crystal & space group & system & method & remark & result & measured \\
\hline
LuCoMnSi₂ & No. 119 & - & PET-OMat-S (machine-learned potential) & without LO-TO splitting & highest optical phonon frequency at Γ 406 1/cm & - \\
fluorite-type AuAl₂ & - & (110) surface plane, 4.3 Å film & DFT (PBE) & - & calculated electronic band gap 0.00 eV & bulk AuAl2 (Fm-3m): band gap 0 eV (a metal, no gap) \\